NaBiO3 (sodium metabismuthate) [#63]
functional: r2SCAN meta-GGA
magnetic moment: 0.0 μB/atom

Pb2ZrTiO6 (lead zirconate titanate 50/50) [#99]
functional: r2SCAN meta-GGA
magnetic moment: 0.0 μB/atom

Li2NbN2 [#194]
functional: r2SCAN meta-GGA
remark: the magnetic order is undecided
magnetic moment: 0.0 μB/atom

Ni7P4 [#215]
functional: DFT (PBEsol)
magnetic moment: 0.0 μB/atom

Rb2H [R-3m]
functional: r²SCAN+rVV10
magnetic moment: 0.0 μB/atom

antifluorite diberyllium carbide
functional: HSE06 hybrid DFT
magnetic moment: 0.0 μB/atom

HfTiH3 [#67]
functional: r2SCAN meta-GGA
remark: the magnetic order is undecided
magnetic moment: 0.1 μB/atom

SrZnCl4 [I41/a]
functional: rev-vdW-DF2
magnetic moment: 0.0 μB/atom

Zr3NbAsTe3 [#187]
functional: r2SCAN meta-GGA
magnetic moment: 0.0 μB/atom

LiAg3 [I4/mmm]
functional: r2SCAN meta-GGA
magnetic moment: 0.0 μB/atom

Cs2As3 [#69]
functional: r²SCAN+rVV10
magnetic moment: 0.0 μB/atom

Li2CoTeO6 [#148]
functional: r²SCAN+U
magnetic moment: 0.0 μB/atom

NaY4C2H [#166]
functional: r²SCAN+rVV10
magnetic moment: 0.1 μB/atom

TlVO2F2 [#26]
functional: r2SCAN meta-GGA
magnetic moment: 0.0 μB/atom

KCu3Te2 [P-1]
functional: r2SCAN meta-GGA
magnetic moment: 0.0 μB/atom

Li2(BH4)Br [#33]
functional: r2SCAN meta-GGA
magnetic moment: 0.0 μB/atom

KBaBi [#62]
functional: HSE06 hybrid DFT
magnetic moment: 0.0 μB/atom

KCo2P2 [I4/mmm]
functional: r²SCAN+rVV10
magnetic moment: 0.0 μB/atom

ScBeSi [#187]
functional: r2SCAN meta-GGA
magnetic moment: 0.0 μB/atom

Li2CdGeTe4 [#121]
functional: r²SCAN+rVV10
magnetic moment: 0.0 μB/atom

LiNi2Be [Fm-3m]
functional: DFT (PBEsol)
magnetic moment: 0.0 μB/atom

β-zirconium monosilicide [#63]
functional: r2SCAN meta-GGA
magnetic moment: 0.0 μB/atom

ScNbS4 [#3]
functional: r2SCAN meta-GGA
magnetic moment: 0.0 μB/atom

Sr3Ni6Zn2Ge [#164]
functional: r2SCAN meta-GGA
magnetic moment: 0.0 μB/atom

Li6Sb [#166]
functional: r2SCAN meta-GGA
magnetic moment: 0.0 μB/atom

Al3PS3 [#8]
functional: optB86b-vdW
magnetic moment: 0.0 μB/atom

Li2SnF6 (lithium hexafluorostannate) [#162]
functional: HSE06 hybrid DFT
magnetic moment: 0.0 μB/atom

NaSn5 [Pmmm]
functional: r2SCAN meta-GGA
magnetic moment: 0.0 μB/atom

Y3Sc2Ge3 [P63/mcm]
functional: DFT (PBE)
magnetic moment: 0.0 μB/atom

Zn3SiAs2Se2 [P-4m2]
functional: HSE06 hybrid DFT
magnetic moment: 0.0 μB/atom

Li14Cd4O9 [#12]
functional: HSE06 hybrid DFT
magnetic moment: 0.0 μB/atom

NaSnS2 [R-3m]
functional: r²SCAN+rVV10
magnetic moment: 0.0 μB/atom